3C-SiC (F-43m, cubic), nickel interstitial (Ni_i), neutral, defect concentration 1 × 10²⁰ cm⁻³ by HSE06 (partly with r2SCAN force constants) + T-matrix and Boltzmann transport (remark: the same calculation in r2SCAN missed its lab check) => average phonon-defect scattering rate at 2 THz due to force-constant changes only 0.073 ns⁻¹, average phonon-defect scattering rate at 3 THz due to force-constant changes only 0.41 ns⁻¹, average phonon-defect scattering rate at 4 THz due to force-constant changes only 1.5 ns⁻¹, average phonon-defect scattering rate at 6 THz due to force-constant changes only 10 ns⁻¹, average phonon-defect scattering rate at 8 THz due to force-constant changes only 42 ns⁻¹, average phonon-defect scattering rate at 12 THz due to force-constant changes only 47 ns⁻¹
zincblende GaAs, substitutional antimony on the arsenic site (SbAs), neutral, defect concentration 1 × 10²⁰ cm⁻³ by HSE06 (partly with r2SCAN force constants) + T-matrix and Boltzmann transport (remark: the same calculation in r2SCAN missed its lab check) => average phonon-defect scattering rate at 0.5 THz due to force-constant changes only 0.0010 ns⁻¹, average phonon-defect scattering rate at 1 THz due to force-constant changes only 0.022 ns⁻¹, average phonon-defect scattering rate at 1.5 THz due to force-constant changes only 0.23 ns⁻¹, average phonon-defect scattering rate at 2 THz due to force-constant changes only 3.2 ns⁻¹, average phonon-defect scattering rate at 3 THz due to force-constant changes only 5.9 ns⁻¹, average phonon-defect scattering rate at 4 THz due to force-constant changes only 0.30 ns⁻¹
2H-AlN, chlorine interstitial (Cl_i), 1E20 defects/cc, defect charge +1, free-carrier scattering off by PBEsol (partly with r2SCAN force constants) + T-matrix and Boltzmann transport (remark: the same calculation in r2SCAN missed its lab check on dopants that give free carriers; the defect's scattering is probably a little low) => average phonon-defect scattering rate at 2 THz due to force-constant changes only 0.75 ns⁻¹, average phonon-defect scattering rate at 3 THz due to force-constant changes only 5.2 ns⁻¹, average phonon-defect scattering rate at 4 THz due to force-constant changes only 23 ns⁻¹, average phonon-defect scattering rate at 6 THz due to force-constant changes only 110 ns⁻¹, average phonon-defect scattering rate at 8 THz due to force-constant changes only 140 ns⁻¹, average phonon-defect scattering rate at 12 THz due to force-constant changes only 160 ns⁻¹
alpha-Ga2O3, substitutional indium on the gallium site (InGa), neutral, defect concentration 1 × 10²⁰ cm⁻³ by PBEsol (partly with r2SCAN force constants) + T-matrix and Boltzmann transport (remark: the same calculation in r2SCAN missed its lab check) => average phonon-defect scattering rate at 1.5 THz due to force-constant changes only 0.15 ns⁻¹, average phonon-defect scattering rate at 2 THz due to force-constant changes only 0.52 ns⁻¹, average phonon-defect scattering rate at 3 THz due to force-constant changes only 4.1 ns⁻¹, average phonon-defect scattering rate at 4 THz due to force-constant changes only 18 ns⁻¹, average phonon-defect scattering rate at 6 THz due to force-constant changes only 8.6 ns⁻¹, average phonon-defect scattering rate at 8 THz due to force-constant changes only 37 ns⁻¹
cubic diamond (C), nitrogen at a substitutional site (NC), 1E20 defects/cc, defect charge +1, free-carrier scattering off by PBEsol (partly with r2SCAN force constants) + T-matrix and Boltzmann transport (remark: the same calculation in r2SCAN missed its lab check on dopants that give free carriers) => average phonon-defect scattering rate at 4 THz due to force-constant changes only 0.0047 ns⁻¹, average phonon-defect scattering rate at 6 THz due to force-constant changes only 0.025 ns⁻¹, average phonon-defect scattering rate at 8 THz due to force-constant changes only 0.085 ns⁻¹, average phonon-defect scattering rate at 12 THz due to force-constant changes only 0.47 ns⁻¹, average phonon-defect scattering rate at 16 THz due to force-constant changes only 2.3 ns⁻¹, average phonon-defect scattering rate at 24 THz due to force-constant changes only 11 ns⁻¹
alpha-Al2O3 (R-3c), Nb on Al's site, charge +2, no free-carrier scattering, 1e20 defects/cm³ by r2SCAN + T-matrix and Boltzmann transport (remark: this method missed its lab check on dopants that give free carriers; the defect's scattering is probably a little low) => average phonon-defect scattering rate at 2 THz due to force-constant changes only 0.52 ns⁻¹, average phonon-defect scattering rate at 3 THz due to force-constant changes only 3.0 ns⁻¹, average phonon-defect scattering rate at 4 THz due to force-constant changes only 11 ns⁻¹, average phonon-defect scattering rate at 6 THz due to force-constant changes only 160 ns⁻¹, average phonon-defect scattering rate at 8 THz due to force-constant changes only 150 ns⁻¹, average phonon-defect scattering rate at 12 THz due to force-constant changes only 170 ns⁻¹
cubic AlAs, hydrogen interstitial (H_i), 1E20 defects/cc, defect charge -1, free-carrier scattering off by r2SCAN + T-matrix and Boltzmann transport (remark: this method missed its lab check on dopants that give free carriers; the defect's scattering is probably a little low) => average phonon-defect scattering rate at 0.5 THz due to force-constant changes only 0.013 ns⁻¹, average phonon-defect scattering rate at 1 THz due to force-constant changes only 0.24 ns⁻¹, average phonon-defect scattering rate at 1.5 THz due to force-constant changes only 1.7 ns⁻¹, average phonon-defect scattering rate at 2 THz due to force-constant changes only 15 ns⁻¹, average phonon-defect scattering rate at 3 THz due to force-constant changes only 71 ns⁻¹, average phonon-defect scattering rate at 4 THz due to force-constant changes only 46 ns⁻¹
ZnInGaO4 (R3m), P on Zn's site, ordered model, charge +3, no free-carrier scattering, 1e20 defects/cm³ by PBEsol (partly with r2SCAN force constants) + T-matrix and Boltzmann transport (remark: the same calculation in r2SCAN missed its lab check on dopants that give free carriers; the defect's scattering is probably a little low; the real, disordered material conducts heat much less well) => average phonon-defect scattering rate at 0.5 THz due to force-constant changes only 0.12 ns⁻¹, average phonon-defect scattering rate at 1 THz due to force-constant changes only 2.0 ns⁻¹, average phonon-defect scattering rate at 1.5 THz due to force-constant changes only 13 ns⁻¹, average phonon-defect scattering rate at 2 THz due to force-constant changes only 88 ns⁻¹, average phonon-defect scattering rate at 3 THz due to force-constant changes only 110 ns⁻¹, average phonon-defect scattering rate at 4 THz due to force-constant changes only 120 ns⁻¹
zincblende InP, substitutional calcium on the indium site (CaIn), 1E20 defects/cc, defect charge -1, free-carrier scattering off by r2SCAN + T-matrix and Boltzmann transport (remark: this method missed its lab check on dopants that give free carriers; the defect's scattering is probably a little low) => average phonon-defect scattering rate at 0.5 THz due to force-constant changes only 0.15 ns⁻¹, average phonon-defect scattering rate at 1 THz due to force-constant changes only 5.0 ns⁻¹, average phonon-defect scattering rate at 1.5 THz due to force-constant changes only 120 ns⁻¹, average phonon-defect scattering rate at 2 THz due to force-constant changes only 55 ns⁻¹, average phonon-defect scattering rate at 3 THz due to force-constant changes only 31 ns⁻¹